Within r2SCAN+SOC, La substituting for Sr in SrCa2Zn2 (C2/m) (1 in 5) (remark: doubtful: it includes the strain energy of another functional's geometry) is found to have a substitution energy of 0.28 eV.
Within optPBE-vdW, the (010) surface of Pd-Cu-Ga compound Pd$_2$Cu$_3$Ga$_8$ (Cmmm) (18.4-Å-thick slab) is found to have a work function of 4.57 eV.